crystal	space group	case	theory	result
Ta5Ru	P4/mmm	(110) surface, 4.5 Å film	r2SCAN+SOC	calculated E_gap 0.00 eV
orthorhombic In3GaSb2As2	Amm2	-	WC	mixing energy relative to In3GaAs4 and In3GaSb4 in the Amm2 structure 2.632 meV per atom